* stannite CCdTS: r2SCAN+rVV10 net spin moment 0.00 μB/atom
* niobium trisulphide-I (space group P-1): r2SCAN+D4 formation energy from the elements -0.96 eV atom⁻¹
* nickel orthoarsenate (Ni$_3$(AsO$_4$)$_2$) (space group P2$_1$/c): r2SCAN+U crystallographic density D$_x$ 5.08 g cm⁻³, energy above the lowest-energy combination of other phases 19 meV per atom; vs expt.: Ni3(AsO4)2 (monoclinic, P21/c): density 5.37 g/cm³
* ordered Ge$_{0.5}$Si$_{0.5}$S$_2$(110) surface (space group I-4): r2SCAN+rVV10 molecular adsorption energy of H$_2$O with the functional used -0.92 eV
* A15 Mo$_3$Sn: PBEsol volume 16.2 Å3/atom
* Cu5Al3 (space group Cmmm): r2SCAN volume 12.5 Å3/atom
* Ca$_6$Pb$_5$ (space group Ibam): r2SCAN+rVV10 net spin moment 0.00 μB/atom
* Gd(CN$_2$)Cl (space group P2$_1$/m): r2SCAN highest magnetic moment on any atom 6.91 Bohr magnetons, net magnetization 0.00 T, FM stabilisation energy against the most favourable competing order -1 meV per magnetic atom